titanium diffusion in the Ru lattice was studied in RPBE+D4 (remark: the same calculation in r2SCAN missed its lab check), where its activation enthalpy of diffusion, including any defect formation enthalpy equals 5.43 eV.
Within PBEsol, P diffusion along the coincidence interface of Mo(001) with TiN(001) (matched at 8:9 surface cells, rotated by 45°, TiN strained by -0.7% and -0.7%) (remark: the same calculation in r2SCAN missed its lab check; an idealized interface) is found to have a total activation energy for diffusion along [010] of 3.30 eV, a total activation energy for diffusion along [-100] of 3.30 eV, a change in diffusion activation energy from bulk to boundary (direction of lowest activation energy) of -0.61 eV and an activation energy in the easiest direction minus the bulk value, plus the segregation energy of -3.05 eV.
magnesium grain-boundary diffusion along the CSL Σ5 (310)[001] symmetric tilt boundary in face-centred cubic rhodium was studied in r2SCAN (remark: this method missed its lab check; may depend on the cell's width), where its total activation energy for diffusion along [001] equals 1.82 eV, its change in diffusion activation energy from bulk to boundary (direction of lowest activation energy) equals -1.77 eV and its activation energy in the easiest direction minus the bulk value, plus the segregation energy equals -2.25 eV.
Within RPBE, Hf diffusion along the Σ5 (310)[001] symmetric tilt grain boundary in fcc Cu (remark: the same calculation in r2SCAN missed its lab check; may depend on the cell's width) is found to have a total activation energy for diffusion along [001] of 1.74 eV, a total activation energy for diffusion along [1-30] of 1.94 eV, a change in diffusion activation energy from bulk to boundary (direction of lowest activation energy) of 0.29 eV and an activation energy in the easiest direction minus the bulk value, plus the segregation energy of -0.96 eV.
Within r2SCAN, Cl diffusion in fcc Ir along the Σ3 (112) symmetric tilt grain boundary with tilt axis [1-10] (remark: this method missed its lab check) is found to have a total activation energy for diffusion along [1-10] of 2.72 eV, a total activation energy for diffusion along [11-1] of 2.83 eV, a change in diffusion activation energy from bulk to boundary (direction of lowest activation energy) of -0.47 eV and an activation energy in the easiest direction minus the bulk value, plus the segregation energy of -1.99 eV.